Computed values

1. beta-bismuth monoiodide in C2/m, No. 12: GGA-PBE (remark: doubtful: it includes the strain energy of another functional's geometry) energy of formation -0.4 eV/atom; vs measured: formation enthalpy -13.33 kcal/mol, or -0.289 eV/atom (298 K)
2. trigonal ScGe2GaTe5 in P3m1, No. 156: rev-vdW-DF2 volume 28 Å³/atom
3. tetragonal Tl2SbBi in P4/mmm, No. 123, at 6 GPa: PBE+D3+SOC (remark: doubtful) density of states at the Fermi level 0.369 states/eV per atom, mean Fermi velocity 6.676 10⁵ m/s
4. monoclinic In3BN4 in Pm, No. 6: revPBE (remark: doubtful: the gap is so narrow that the bands may be inverted) mean electron mass 0.07 m_e
5. WMo in Pmm2, +2.4% uniaxial strain along [010]: EAM (force field) volume 16 Å³/atom
6. tetragonal RuNi in P4/mmm, No. 123: GGA-PBEsol density of states within about 0.2 eV of the Fermi level 1.366 states/eV per atom, mean Fermi velocity 3.710 10⁵ m/s
7. Sr2RuNbO6 in I4/m, +0.75% biaxial strain in the (001) plane: GGA-PBE net moment 0.1 μB/atom
8. rock-salt ScN in Fm-3m: GGA-PBE shear modulus (Hill average) 155.0 GPa, Young's modulus (Hill average) 369.0 GPa, energy relative to the P63/mmc structure -101.1 meV/atom, Poisson's ratio (Hill average) 0.191, longitudinal speed of sound in a polycrystal 9.771 km/s, transverse speed of sound in a polycrystal 6.041 km/s
9. SiGe in I-4m2: GGA-PBE lattice constant a 5.029 Å, lattice constant c 2.737 Å, density 4.833 g/cm³, mean distance to the nearest neighbour 2.606 Å
10. tetragonal YTaO4 (yttrium tantalate) in P-4m2, No. 115: LDA (remark: doubtful) mean electron mass 0.67 m_e
11. CoCuInSb in Pmn21, -1.2% biaxial strain in the (001) plane: GGA-PBE longest distance from Sb to its first shell of neighbours 2.722 Å, strain normal to the (001) plane 1.130 %
12. monoclinic PtPdSi2 in P21/m, No. 11, -3% biaxial strain in the (010) plane: r²SCAN volume 15 Å³/atom
13. hexagonal CrVSe2Te2 in P-6m2, No. 187, +1.5% biaxial strain in the (0001) plane: GGA-PBE net moment 0.5 μB/atom
14. Hf3SnS8, free-standing 2D crystal: HSEsol calculated band gap 0.8 eV
15. cubic AlN (aluminum nitride) in Fm-3m, No. 225, +1.6% biaxial strain in the (111) plane: PET-MAD-S 1.6 (machine-learned potential) lowest optical phonon at the zone centre (negative if imaginary) 402.0 cm⁻¹
16. h-boron nitride in P63/mmc, No. 194, +1.5% uniaxial strain along [1-100]: r2SCAN+rVV10 energy relative to the unstrained cell 5.388 meV/atom, uniaxial stress, positive in tension 12.81 GPa
17. trigonal PdAgCuSb in P3m1, No. 156: RPBE density of states within about 0.2 eV of the Fermi level 0.389 states/eV per atom
18. monoclinic Ir2CoNi5Si8 in Pm, No. 6, -2% uniaxial strain along [010]: MACE-MPA-0 (machine-learned potential) energy relative to the unstrained cell 0.899 meV/atom, uniaxial stress, positive in tension -1.122 GPa
19. NaLiTi4O8 in F-43m: RPBE (remark: doubtful: it includes the strain energy of another functional's geometry) energy of formation -2.7 eV/atom
20. cubic Fe (iron) in Fm-3m, No. 225: LDA (remark: doubtful) density of states within about 0.2 eV of the Fermi level 1.573 states/eV per atom, mean Fermi velocity 3.890 10⁵ m/s, shear modulus (Hill average) 197.6 GPa, Young's modulus (Hill average) 497.9 GPa, elastic constant C11 504.4 GPa, elastic constant C12 266.4 GPa; vs measured: Fe (Im-3m): shear modulus 81.6 GPa (293 K, soft); Fe (bcc, Im-3m): Young's modulus 211 GPa
21. trigonal GeTiO4 in P-3m1, No. 164: GGA-PBEsol calculated smallest direct gap 3.109 eV
22. cubic CsPbF3 in Pm-3m, -1.5% biaxial strain in the (001) plane: GGA-PBE (remark: doubtful) lowest optical phonon at the zone centre (negative if imaginary) -50.49 cm⁻¹
23. cubic Zn3HgTe4 in P-43m, No. 215, P-42m order: GGA-PBEsol volume 29 Å³/atom
24. tetragonal Lu2YAlO6 in I4/m, No. 87, on the lattice of Lu2ScAlO6: TPSS mean electron mass 0.35 m_e
25. chalcopyrite AgInSe2 in I-42d, +2% biaxial strain in the (001) plane: LDA lowest optical phonon at the zone centre (negative if imaginary) 27.82 cm⁻¹
26. orthorhombic HfTaTi2Si4 in Pmmm, No. 47: PET-OMAD-S (machine-learned potential) bulk modulus 142 GPa
27. V2O5, sheet, -1.2% uniaxial strain along a shortest lattice vector: PET-OMAD-S+D3(BJ) (machine-learned potential) energy relative to the unstrained cell 0.880 meV/atom, uniaxial stress, positive in tension -0.803 N/m
28. hcp yttrium in P63/mmc, No. 194, +2.4% biaxial strain in the (0001) plane, other dimensions held: GGA-PBEsol lowest optical phonon at the zone centre (negative if imaginary) 92.33 cm⁻¹
29. rhombohedral Co3Ag3Sn2 in R3m, No. 160: MACE-MPA-0 (machine-learned potential) volume 16 Å³/atom
30. tetragonal Mg4Bi2Se in P4/mmm, No. 123: PET-OMat-S (machine-learned potential) volume 29 Å³/atom
31. trigonal Hf2NbN3 in P-3m1, No. 164: GGA-PBEsol density 12.25 g/cm³, lattice constant a 3.163 Å, lattice constant c 7.697 Å
32. trigonal InAl2P3 in P3m1, No. 156, at 8 GPa: GW (G0W0 from PBE) calculated smallest direct gap 2.901 eV